1. Ag2V3 (space group I4/mmm): BLYP (remark: doubtful: it includes the strain energy of another functional's geometry) heat of formation 0.17 eV atom⁻¹
2. In2CdAlAg4La2 (space group P4mm): DFT (PBEsol) heat of formation -0.29 eV atom⁻¹
3. IrBaCsH6 (space group F-43m): MACE-MPA-0 (machine-learned potential) heat of formation -0.52 eV atom⁻¹
4. PbClI (space group P4/nmm): hybrid DFT (HSE06) heat of formation -0.98 eV atom⁻¹
5. Y5ScSiSe3S2 (space group Cm): DFT (LDA) (remark: doubtful: it includes the strain energy of another functional's geometry) heat of formation -1.93 eV atom⁻¹
6. Pb3ZnCa5 (space group P63/mcm): vdW-DF3-opt1 (remark: doubtful: it includes the strain energy of another functional's geometry) heat of formation -0.55 eV atom⁻¹
7. ZnHg2Cd2S5 (space group Cm): DFT (r2SCAN) heat of formation -0.61 eV atom⁻¹
8. AlB2N3 (space group P63/mcm): N12 (remark: doubtful: it includes the strain energy of another functional's geometry) heat of formation -1.01 eV atom⁻¹
9. Be2Sn2PbCdSe6 (space group Pm): DFT (PBEsol) heat of formation -0.46 eV atom⁻¹
10. MgTe (space group R-3m), isolated sheet, 1L nanosheet: rVV10 heat of formation -0.71 eV atom⁻¹
11. Ru2TiHf3 (space group Amm2): DFT (PBEsol) heat of formation -0.46 eV atom⁻¹
12. Tl2HfCl4Br2 (space group C2/m): WC (remark: doubtful: it includes the strain energy of another functional's geometry) heat of formation -1.46 eV atom⁻¹
13. Ga4CaSr (space group F-43m): r2SCAN+rVV10 heat of formation -0.47 eV atom⁻¹
14. CaC2N2S2 (space group C2/c): DFT (r2SCAN) heat of formation -0.58 eV atom⁻¹
15. W2NbTa (space group F-43m): SevenNet-l3i5 (machine-learned potential) heat of formation -0.11 eV atom⁻¹
16. PbGeGa2F10 (space group C2): SevenNet-0 (machine-learned potential) heat of formation -2.41 eV atom⁻¹
17. Zn6Ni4SrBa (space group Amm2): DFT (PBEsol) heat of formation -0.24 eV atom⁻¹
18. Hg3S2Se (space group P3m1): DFT (r2SCAN) heat of formation -0.23 eV atom⁻¹
19. PdPtCoV (space group I-4m2): DFT (r2SCAN) (remark: doubtful: it includes the strain energy of another functional's geometry) heat of formation -0.29 eV atom⁻¹
20. NbNiO4 (space group I41md): DFT (r2SCAN) heat of formation -2.07 eV atom⁻¹
21. Sc4P3Se (space group Pm-3m): MS2 heat of formation -1.67 eV atom⁻¹
22. AlGa3As2Sb2 (space group Amm2): DFT (LDA) (remark: doubtful: it includes the strain energy of another functional's geometry) heat of formation -0.21 eV atom⁻¹
23. Sn2Hg2AgCu3Te8 (space group C2): DFT (PBEsol) heat of formation -0.12 eV atom⁻¹
24. ZrS2 (space group Fd-3m): PET-OMAD-S (machine-learned potential) heat of formation -1.58 eV atom⁻¹; vs observed: ZrS2 (α, P-3m1): formation enthalpy = -577.39 kJ/mol (298 K)
25. Al2Ga4Ag6Se9S3 (space group P1): DFT (PBEsol) heat of formation -0.50 eV atom⁻¹
26. HfCu2P2 (space group P-3m1): DFT (r2SCAN) heat of formation -0.71 eV atom⁻¹
27. CaSr3CdO5 (space group Cm): DFT (PBEsol) heat of formation -2.51 eV atom⁻¹
28. Ga5AlAg8 (space group Pm): hybrid DFT (HSE06) heat of formation -0.01 eV atom⁻¹
29. SnSi2Ge3C2 (space group Pmm2): SCAN (remark: doubtful: it includes the strain energy of another functional's geometry) heat of formation 0.57 eV atom⁻¹
30. InAu4Sr (space group F-43m): hybrid DFT (HSE06) (remark: doubtful: it includes the strain energy of another functional's geometry) heat of formation -0.42 eV atom⁻¹
31. Al10NiCo3Ti2 (space group Amm2): DFT (r2SCAN) heat of formation -0.51 eV atom⁻¹
32. Sc3As2Se (space group C2/c): PET-OMat-S (machine-learned potential) heat of formation -1.50 eV atom⁻¹